Calculated properties

Crystal; Functional; q_Zn (Hirshfeld, product 1) [e]; new O–H bond length in the second product [angstrom]; O–H Mayer bond order in the second product (new bond); q(O) (Hirshfeld, second product) [e]
homogeneous gas reaction Zn(CH₃)₂ + O → Zn(CH₂)(CH₃) + OH (abstraction by O); ωB97X-D3(BJ); 0.46; 0.98; 0.99; -0.17